Calculated properties

otherwise H-covered Si(110), band of the Si-H stretch of SiH2 bonded to two Si (2 modes per cell) at the reacting site before the step Si2H5* → SiH* + SiH4(g) (at two bonded surface atoms (Si-Si2H5 and Si-H)), 1.3 nm² cell | PBEsol | average length of the bonds undergoing the stretching vibration: 1.502 Å